[PBEsol ΔSCF on r²SCAN+rVV10 geometries] bare non-crystalline InGaZnO4, surface Ga atom (bonded to 3 O, and to W of the adsorbate; 1.8 Å below the adsorbate-free surface's top heavy atom) beside intact adsorbed W(CO)6, coverage 0.86 per nm² (remark: its lab check passed, but had no case like this; one small patch, and a learned potential made the glass; a bond of the surface opens): Ga 2p3/2 core-level shift with respect to the substrate line = 0.03 eV